| formula | space group | case | functional | remark | result |
|---|---|---|---|---|---|
| Ti5TaC6 | C2/m | - | r2SCAN | - | total magnetic moment per atom 0.00 Bohr magnetons per atom |
| Cu2CdSnTe4 | I-42m | (102) face | r2SCAN | - | surface energy per unit area 0.37 J m⁻² |
| Dy2Fe14Al3 | R3m | - | r2SCAN | 4f moments left out | total magnetic moment per atom 1.81 Bohr magnetons per atom |
| Hg8Cd7PtO16 | C2/m | - | r2SCAN | - | total magnetic moment per atom 0.00 Bohr magnetons per atom |
| NbNi | Pmma | - | r²SCAN+rVV10 | the magnetic order is undecided | total magnetic moment per atom 0.17 Bohr magnetons per atom |
| Bi2FeAlO6 | Pc | neutral vacant oxygen site, μ_O at the O-rich limit | r2SCAN | - | formation energy E_f 3.72 eV |
| Au3Sn4 | R-3m | - | r²SCAN+rVV10 | - | G 18 GPa; elastic modulus (E) 49 GPa |
| Th2Ru | I4/mcm | - | r2SCAN | - | calculated density 12.29 g cm⁻³; ΔE vs. competing phases 104 meV/atom; crystal binding energy relative to isolated atoms 6.40 eV per atom; DOS at the Fermi level 0.90 per eV per atom |
| Hf3Zr2Ge3 | P63/mcm | - | RPBE | - | RPBE adsorption energy of H -1.30 eV; adsorption energy of OH calculated with the RPBE functional -1.978 eV; DFT-RPBE adsorption energy of atomic hydrogen minus that of OH 0.68 eV |
| Ag16Cu8RhO4(PO4)7 | P1 | (100) face | r2SCAN | - | surface energy per unit area 0.49 J m⁻² |
| double perovskite Sr2YSbO6 | - | - | r²SCAN+rVV10 | - | calculated density 5.74 g cm⁻³; ΔE vs. competing phases -77 meV/atom; crystal binding energy relative to isolated atoms 5.83 eV per atom |
| TeSe2O6 | P2_1/c | (001) face | band alignment (HSE06, as a correction to r²SCAN+rVV10) | the crystal distorts in a learned potential | limiting carrier injection barrier from rutile TiO2 (HSE06) -1.99 eV; hole barrier height from rutile TiO2 (HSE06) -1.99 eV; HSE06 electron injection barrier from rutile TiO2 at the most stable facet 1.36 eV |
| RbCuZrTe3 | P21/m | - | r²SCAN+rVV10, without spin-orbit coupling, averaged at 300 K, over all directions | - | average effective mass of holes 0.47 m_e |
| Hf2MoIn | P4/mmm | face: (0 0 1) | r²SCAN+rVV10 | - | surface energy of the most stable (001) termination 1.44 J m⁻²; work function of the most stable (001) termination 4.07 eV |
| Ni5Pd2 | Ibam | - | r2SCAN | - | total magnetic moment per atom 0.65 Bohr magnetons per atom |
| Co3Ni13 | Amm2 | - | r2SCAN | - | bulk elastic modulus 220 GPa |
| Gd3MgO | Pm-3m | - | r²SCAN+rVV10 | - | bulk elastic modulus 69 GPa |
| BaMg2(PO4)2 | P-3 | - | r2SCAN | - | calculated density 3.13 g cm⁻³; ΔE vs. competing phases 26 meV/atom; crystal binding energy relative to isolated atoms 5.63 eV per atom |
| lithium calcium germanate | I-42m | - | HSE06 | - | theoretical band-gap energy 6.17 eV |
| NaCl-type lanthanum phosphide | - | - | RPA on RPBE's orbitals, for r²SCAN's lowest face | - | γ_RPA 0.81 J m⁻² |
| In3CrO6 | Ia-3 | (111) surface | r²SCAN+U+rVV10 | - | E_vac − E_VBM (semilocal DFT) 6.42 eV; depth of the conduction band minimum below the vacuum level in semilocal DFT 4.32 eV |
| chervetite (lead pyrovanadate) | - | (001) face | r²SCAN+U | - | cation-site H2O adsorption energy -0.52 eV |
| BaAu2In2 | Pnma | - | r2SCAN | - | formation energy per atom -0.66 eV per atom |
| Al15Ge16WO48 | P312 | - | r2SCAN | the magnetic order is undecided | maximum atomic magnetic moment μ_max 1.34 Bohr magnetons; spontaneous magnetization 0.04 T; energy of the lowest non-ferromagnetic order relative to the ferromagnetic state 0.0 meV per magnetic atom |